Calculated properties

WRuO5 [Amm2, #38], +1.5% biaxial strain in the (100) plane, other dimensions held
functional: DFT (r2SCAN)
mean distance to the nearest neighbour: 1.895 Å
shortest distance from Ru to its first shell of neighbours: 1.869 Å
longest distance from Ru to its first shell of neighbours: 2.119 Å

In3AlBr12 [C2, #5], +2.4% biaxial strain in the (100) plane, other dimensions held
functional: HSE06+D3
mean distance to the nearest neighbour: 2.620 Å
shortest distance from In to its first shell of neighbours: 2.689 Å
longest distance from In to its first shell of neighbours: 2.714 Å

Ag2LaO4 [I4_1/a, #88], +1.5% biaxial strain in the (001) plane, other dimensions held
functional: DFT (r2SCAN)
mean distance to the nearest neighbour: 2.141 Å
shortest distance from Ag to its first shell of neighbours: 2.073 Å
longest distance from Ag to its first shell of neighbours: 2.092 Å

BaVCoP2 [I-4m2], on the lattice of SrVCoP2
functional: DFT (PBEsol)
mean distance to the nearest neighbour: 2.445 Å
mean distance from the Ba site to its 20 nearest neighbours: 3.440 Å

Sn2HfTe6, free-standing 2D crystal
functional: DFT (r2SCAN)
mean distance to the nearest neighbour: 2.915 Å
height between the outermost atoms: 3.508 Å
lattice constant a: 3.962 Å
lattice constant b: 21.97 Å
mean distance from the Te site to its 3 nearest neighbours: 2.941 Å

Al4Ir5Hf [P4/mmm, #123], +2.25% uniaxial strain along [001], other dimensions held
functional: DFT (r2SCAN)
mean distance to the nearest neighbour: 2.630 Å
shortest distance from Hf to its first shell of neighbours: 2.870 Å
longest distance from Hf to its first shell of neighbours: 2.975 Å

Mo2V3NbSi2 [Pmm2, #25], +1.5% uniaxial strain along [010], other dimensions held
functional: DFT (r2SCAN)
mean distance to the nearest neighbour: 2.477 Å
shortest distance from Mo to its first shell of neighbours: 2.469 Å
longest distance from Mo to its first shell of neighbours: 2.956 Å

CeAs5 [P2_1/m, #11], on the lattice of CeP5
functional: DFT (PBEsol)
mean distance to the nearest neighbour: 2.484 Å
mean distance from the As site to its first shell of neighbours: 2.435 Å

AlCu4Sc5 [P4/mmm, #123], +4.5% uniaxial strain along [100], other dimensions held
functional: DFT (r2SCAN)
mean distance to the nearest neighbour: 2.848 Å
shortest distance from Cu to its first shell of neighbours: 2.816 Å
longest distance from Cu to its first shell of neighbours: 2.874 Å

Sn2Ag3Sb [P4/mmm, #123], on the lattice of Cu3Sn2Sb
functional: DFT (r2SCAN)
mean distance to the nearest neighbour: 2.909 Å
mean distance from the Ag site to its 12 nearest neighbours: 2.991 Å

3R-WS2 [R3m], +4.5% shear strain between [1-100] and [11-20]
functional: HSE06+D3
mean distance to the nearest neighbour: 2.374 Å
shortest distance from W to its first shell of neighbours: 2.373 Å
longest distance from W to its first shell of neighbours: 2.410 Å

Mo5Al2C3 [R-3m], on the lattice of V5Al2C3
functional: DFT (r2SCAN)
mean distance to the nearest neighbour: 2.171 Å
mean distance from the Mo site to its first shell of neighbours: 2.073 Å

InCu2Zr5 [I4/mmm, #139], on the lattice of Zr5Cu2Al
functional: DFT (r2SCAN)
mean distance to the nearest neighbour: 2.859 Å
mean distance from the In site to its 12 nearest neighbours: 3.106 Å

HgCr2N [Pmmn, #59], on the lattice of Cr2AuN
functional: DFT (PBEsol)
remark: doubtful
mean distance to the nearest neighbour: 2.066 Å
mean distance from the Hg site to its 12 nearest neighbours: 2.814 Å

IrF4 [Fdd2, #43], +1% biaxial strain in the (100) plane, other dimensions held
functional: DFT (r2SCAN)
mean distance to the nearest neighbour: 1.928 Å
shortest distance from Ir to its first shell of neighbours: 1.873 Å
longest distance from Ir to its first shell of neighbours: 2.027 Å

GaZnRuMn [F-43m, #216], spins tetrahedral
functional: DFT (PBEsol)
mean distance to the nearest neighbour: 2.575 Å